Simulation summary

r2SCAN gives a hexagonal TbInO3(10-10) slab (No. 185) a surface energy σ of 1.2 J m⁻². r2SCAN+rVV10 predicts that a Cu2SiTe2Se(0 0 1) slab (No. 9) (remark: may be polar) has a surface energy σ of 0.5 J m⁻². r2SCAN+rVV10 predicts that the (1 0 -1) face of Hg-In compound Hg8In (No. 12) (remark: perhaps lowered by a distortion) has a surface energy σ of 0.5 J m⁻². r2SCAN gives the (0 1 0) face of scandium selenide (Sc3Se) (No. 63) a surface energy σ of 0.9 J m⁻². r2SCAN gives a trirutile NiTa2O6(1 1 1) slab a surface energy σ of 1.4 J m⁻². r2SCAN predicts that the (101) surface of Y5Al2O2 (Imma) has a surface energy σ of 1.1 J m⁻². r2SCAN gives the (10-11) surface of Fe2Ge3 (R-3c) a surface energy σ of 1.1 J m⁻². r2SCAN gives a η-Mn3N2(1 1 2) slab a surface energy σ of 1.5 J m⁻². r2SCAN predicts that a C11b Zr2Cu(0 0 1) slab has a surface energy σ of 2.3 J m⁻². r2SCAN gives the (100) surface of Hf6Co16Si7 (Fm-3m) a surface energy σ of 2.5 J m⁻². r2SCAN+rVV10 gives a B20 RuGe(1 1 1) slab (remark: may be polar) a surface energy σ of 2.3 J m⁻². r2SCAN predicts that the (1 1 0) face of strontium lanthanum indium oxide (SrLaInO4) (No. 29) has a surface energy σ of 1.1 J m⁻². r2SCAN gives the (001) surface of NdRhCu (Pnma) a surface energy σ of 1.3 J m⁻². r2SCAN predicts that a Gd3SbO7(1 1 0) slab (No. 63) has a surface energy σ of 1.3 J m⁻². r2SCAN gives the (1 2 0) face of scandium nickel carbide (Sc4Ni2C5) (No. 25) (no spin) a surface energy σ of 2.0 J m⁻². r2SCAN+rVV10 gives a Zn2Sn2Sb3As(1 1 0) slab (No. 5) (remark: may be polar) a surface energy σ of 0.7 J m⁻².